DFT results

- Ge2ScSbTe5 (Cm, No. 8): r2SCAN formation energy -0.4 eV per atom
- BiTaN2Cl2 (Cmmm): SevenNet-l3i5 (machine-learned potential) formation energy -0.5 eV per atom
- SbTaBr8 (P2/m, No. 10): PBE+D3(BJ) formation energy -0.9 eV per atom
- TaSiC2 (P63mc, No. 186): PBEsol formation energy 0.1 eV per atom